When Sn_Si in Y₄SiAsS₂ (space group No. 10) (1 in 4) is calculated with PBEsol, the electronic density of states near the Fermi level (within about 0.4 eV) is 0.258 states/eV per atom.

When O_N in CrNbCN (space group No. 123) (1 in 8) is calculated with r2SCAN, the electronic density of states near the Fermi level (within about 0.4 eV) is 0.348 states/eV per atom, the M_tot per cell is 0.000 Bohr magnetons and the maximum spin magnetic moment on a single atom is 2.729 Bohr magnetons.

We ran HISS on the (100) surface plane of TiCu₂ intermetallic (space group No. 63) (7.9 Å film) and found that its electronic density of states near the Fermi level (within about 0.4 eV) is 0.631 states/eV per atom.

When Ti_Hf (13-fold site) in Hf₄RhAu intermetallic (space group No. 123) (1 in 16) is calculated with rev-vdW-DF2, the electronic density of states near the Fermi level (within about 0.4 eV) is 0.611 states/eV per atom.

When Mo_Al (12-fold site) in Fe₅Al₈ intermetallic (space group No. 217) (1 in 16) is calculated with r2SCAN, the electronic density of states near the Fermi level (within about 0.4 eV) is 0.487 states/eV per atom, the spin polarisation of the electronic states near the Fermi level is -39.86 % and the maximum spin magnetic moment on a single atom is 2.428 Bohr magnetons.

When neutral V_O (next to 1 In, 1 Ir and 1 Sc) in Sc₂IrInO₈ (scandium iridium indium oxide) (space group No. 65) (24-atom cell) is calculated with r2SCAN, the electronic density of states near the Fermi level (within about 0.4 eV) is 0.446 states/eV per atom.

We ran HISS on Ta3Mo3CN3 (space group P4mm) and found that its electronic density of states near the Fermi level (within about 0.4 eV) is 0.272 states/eV per atom.

We ran LDA on a neutral Y vacancy (site 2 of 3) in Y5ZrSb6 (space group C2/m) (36-atom cell) and found that its electronic density of states near the Fermi level (within about 0.4 eV) is 0.264 states/eV per atom.

When ordered ZrTe₀.₅Se₀.₅ (space group No. 38) is calculated with LDA, the electronic density of states near the Fermi level (within about 0.4 eV) is 0.491 states/eV per atom.

We ran HSE06 on Hf_Zr in MgZrPtAg intermetallic (space group No. 216) (1 in 8) and found that its electronic density of states near the Fermi level (within about 0.4 eV) is 0.524 states/eV per atom.

We ran v2-sregTM on neutral Irᵢ in Ir₂Cu₃Al₅ intermetallic (space group No. 12) (30-atom cell) and found that its electronic density of states near the Fermi level (within about 0.4 eV) is 0.327 states/eV per atom.

When neutral Sᵢ in NiNb₂S₆ (nickel niobium sulfide) (space group No. 12) (27-atom cell) is calculated with HSE06, the electronic density of states near the Fermi level (within about 0.4 eV) is 0.148 states/eV per atom.

We ran PBEsol on MoNiB2 (space group Pnma) and found that its electronic density of states near the Fermi level (within about 0.4 eV) is 0.285 states/eV per atom.

When Y₃Zn₄Al₇ intermetallic (space group No. 12) is calculated with optB88-vdW, the electronic density of states near the Fermi level (within about 0.4 eV) is 0.373 states/eV per atom.

We ran r2SCAN+SOC on a neutral C vacancy (site 3 of 3) in Nb2VWC3 (space group R3m) (28-atom cell) and found that its electronic density of states near the Fermi level (within about 0.4 eV) is 0.565 states/eV per atom.

When a neutral Co-on-Ge antisite in SrCo2GeN (space group Cmcm) (30-atom cell) is calculated with PBEsol, the electronic density of states near the Fermi level (within about 0.4 eV) is 0.666 states/eV per atom, the spin polarisation of the electronic states near the Fermi level is -2.55 %, the M_tot per cell is 3.811 Bohr magnetons and the maximum spin magnetic moment on a single atom is 1.843 Bohr magnetons.

We ran r2SCAN on VMo₄Ge₃ (vanadium molybdenum germanide) (space group No. 15) and found that its electronic density of states near the Fermi level (within about 0.4 eV) is 0.582 states/eV per atom.

When neutral V_S (next to 2 Mo and 1 Ta) in a sheet of TaMo₂S₆ (tantalum molybdenum sulfide) (27-atom cell) is calculated with MS-PBEl, the electronic density of states near the Fermi level (within about 0.4 eV) is 0.254 states/eV per atom.

We ran LDA on a neutral C vacancy (site 1 of 2) in Ti6TaSiC4 (space group P-6m2) (48-atom cell) and found that its electronic density of states near the Fermi level (within about 0.4 eV) is 0.518 states/eV per atom.

When YHfGe (space group P4/nmm) is calculated with HSE06, the electronic density of states near the Fermi level (within about 0.4 eV) is 0.562 states/eV per atom.

We ran optB88-vdW on cobalt distannide (space group No. 140) and found that its electronic density of states near the Fermi level (within about 0.4 eV) is 0.575 states/eV per atom.

We ran r2SCAN on neutral Nᵢ in BaAgGa₆ intermetallic (space group No. 123) (32-atom cell) (remark: doubtful: the average over energy may be far from the value at the Fermi level itself, and can even change the other way) and found that its electronic density of states near the Fermi level (within about 0.4 eV) is 0.257 states/eV per atom.

When neutral Ga_Pt (next to 3 Ca, 2 Ga and 4 Sn) in Ca₂Pt₂GaSn₃ intermetallic (space group No. 8) (32-atom cell) is calculated with r2SCAN, the electronic density of states near the Fermi level (within about 0.4 eV) is 0.298 states/eV per atom.

When neutral Cᵢ in Zr₃Ir₂RhAl₃ intermetallic (space group No. 157) (27-atom cell) is calculated with HISS, the electronic density of states near the Fermi level (within about 0.4 eV) is 0.402 states/eV per atom.